{"formula": "4H-carborundum", "sg": "P6_3mc", "case": "Al at the Si position, 4H, hex. Si site, net charge -1, 1E+20 defects/cc, excl. free-carrier scattering", "xc": "PBEsol (partly with r2SCAN force constants) + T-matrix and Boltzmann transport", "remark": "the same calculation in r2SCAN missed its lab check on dopants that give free carriers", "avg. phonon-defect scattering rate (ΔM only, f = 2 THz) [ns⁻¹]": 0.00013, "avg. phonon-defect scattering rate (ΔM only, f = 3 THz) [ns⁻¹]": 0.00068, "avg. phonon-defect scattering rate (ΔM only, f = 4 THz) [ns⁻¹]": 0.0023, "avg. phonon-defect scattering rate (ΔM only, f = 6 THz) [ns⁻¹]": 0.016, "avg. phonon-defect scattering rate (ΔM only, f = 8 THz) [ns⁻¹]": 0.10, "avg. phonon-defect scattering rate (ΔM only, f = 12 THz) [ns⁻¹]": 0.36}